formula; case; theory; remark; BE(Cu 2p3/2) relative to the Fermi edge with single-line experimental calibration [eV]; E_B(Cu 2p3/2) − E_B(substrate Cu 2p3/2) [eV]
adsorbate-free Cu(111); "surface Cu atom (bonded to 9 Cu, and to O of the adsorbate; 0.1 Å above the adsorbate-free surface's top heavy atom; one of 2 alike) beside intact adsorbed MoO2Cl2, coverage 1.14 per nm²"; PBEsol ΔSCF on r2SCAN+rVV10 geometries; "its lab check passed, but had no case like this; partly dissociated, with a bond stretched by over 18%; at best metastable, as a reacted form is lower"; 932.56; -0.25